Compound & Method & Remark & Result \\
\hline
AuMo on an amorphous silica substrate & r²SCAN with HSE06 band edges & a learned potential made the glass; doubtful & φBp 4.98 eV \\
orthorhombic scandium(III) selenide (001)/cubic barium sulfide (100) junction & r²SCAN+rVV10 & - & separation work 0.59 J m⁻²; minimum distance across the interface d_min 2.56 Å; interface dipole barrier 1.05 eV \\